- Ba2Rh2Zn in R-3m, -1.6% biaxial strain in the (0001) plane: DFT (PBEsol) V/N 31.3 Å3/atom
- ordered Ba₀.₅Sr₀.₅PtGe₃ in Amm2: MACE-MPA-0 (machine-learned potential) transverse sound velocity vt of the polycrystalline aggregate 2.006 km/s, θD^el 239.3 K
- Nb2MoAlC2 in P63mc: PET-OMAD-S (machine-learned potential) bulk elastic modulus 196 GPa
- ordered Cd₀.₅Hg₀.₂₅Zn₀.₂₅S₀.₇₅Se₀.₂₅ in Pm: DFT (PBEsol) V/N 24.2 Å3/atom